DFT results

r2SCAN predicts that Cu2InGaTe4 in I-4 (+1.5% biaxial strain in the (110) plane) (remark: without LO-TO splitting) has an ω_max(Γ) of 191 cm-1.
PBEsol gives Mg3Zn3S2Te3Se in Cm (+1% uniaxial strain along [010]) an εs of 9.5.
SevenNet-0 (machine-learned potential) predicts that In3AlSb2As2 in C2 has a lowest zone-center optical phonon frequency (negative if imaginary) of 51.92 cm-1.
HSE12s predicts that Ti2CuIn in P4/mmm has a magnetic moment per atom of 0.67 μB per atom.
PBEsol predicts that Cs3F2I in P-3m1 (remark: without LO-TO splitting) has an ω_max(Γ) of 190 cm-1.
r2SCAN predicts that Y2PtCu in Fm-3m (on the lattice of Y2PtAg) has a ⟨dNN⟩ of 3.067 Å and a mean bond length between the Cu site and its 8 nearest neighbours of 3.067 Å.
r2SCAN gives B4P2AsSb in P-4m2 (-4.5% uniaxial strain along [001]) a mean lateral strain ε_lat of 1.004 %.
PBEsol predicts that In2GaPBi2 in P3m1 (remark: metallic, and in good metals electrons carry most of the heat; the lattice part leaves out scattering by electrons, so may be too high) has a lowest zone-center optical phonon frequency (negative if imaginary) of 23.13 cm-1, an isotropic average of the lattice thermal conductivity tensor at 300 K of 2.264 W/(m K), a 300 K lattice thermal conductivity (LTC) transverse to the c axis of 2.575 W/(m K) and a mean phonon thermal conductivity κph at 300 K, excluding phonon-isotope scattering of 2.267 W/(m K).